crystal; space group; system; functional; remark; lattice thermal conductivity at 300 K (1e21 defects/cm³) [W/(m K)]
4H-SiC; P6_3mc, #186; chromium-for-carbon substitution (CrC), polytype 4H, cubic-like (k) C position, uncharged defect, 2 unpaired e⁻, Cr displaced on relaxation to an interstitial-like position next to the vacated site, directional mean; r²SCAN + T-matrix and Boltzmann transport; "this method missed its lab check; leaves out scattering by the defect's spin or reorientation; rough, as it's largely extrapolated to long waves"; 64.6